DFT results

Formula, Space group, System, Method, Remark, Result
orthorhombic AgRh5, "Cmmm, no. 65", -, DFT-r2SCAN, -, density 12.07 g/cm³; mean distance to the nearest neighbour 2.666 Å; lattice constant a 3.850 Å; lattice constant b 11.59 Å; lattice constant c 3.838 Å; mean distance from the Ag site to its 12 nearest neighbours 2.749 Å
monoclinic AlFeO4, "P21/c, no. 14", -, DFT-r2SCAN, not the ground state, density 4.539 g/cm³; mean distance to the nearest neighbour 1.829 Å; lattice constant a 5.217 Å; lattice constant b 4.353 Å; lattice constant c 5.219 Å; β of the conventional cell 115.0 °
orthorhombic VNbO4, "Pmn21, no. 31", -, DFT-HSE06, -, volume 12.3 Å³/atom
tetragonal Co4Ti3, "I4/mmm, no. 139", -, DFT-PBEsol, -, volume 12.6 Å³/atom
TaCo, Cmcm, -, DFT-r2SCAN, -, density 14.15 g/cm³; mean distance to the nearest neighbour 2.529 Å; lattice constant a 3.014 Å; lattice constant b 9.484 Å; lattice constant c 3.938 Å; mean distance from the Co site to its 11 nearest neighbours 2.655 Å
trigonal WReS3Se, "P3m1, no. 156", -, HSE06+D3(BJ), -, calculated band gap 0.00 eV
chalcopyrite cadmium silicon diphosphide, -, -2.4% [110] uniaxial strain, DFT (LDA), -, mean electron effective mass 0.33 m_e
monoclinic VHf2S4Te2, "Cm, no. 8", -, r2SCAN+SOC, -, "density of states within about 0.2 eV of the Fermi level 0.377 states/eV per atom; largest spin moment on one atom 1.562 μB; largest orbital moment on one atom, in size 0.019 μB"
triclinic C18H16Cl2N4Pd, "P-1, no. 2", external pressure of 1 GPa, DD-r2SCANH, -, calculated smallest direct gap 5.596 eV
MgMnTeO6, P312, at 6 GPa, DFT-PBEsol, not the ground state, mean electron effective mass 0.84 m_e
monoclinic C7H4I2O, "P21, no. 4", -, vdW-DF3-opt1, -, mean electron effective mass 3.05 m_e
Mg2ZrTiN4, P2/m, -, SevenNet-0 (machine-learned potential), -, lowest optical phonon at the zone centre (negative if imaginary) -54.00 cm⁻¹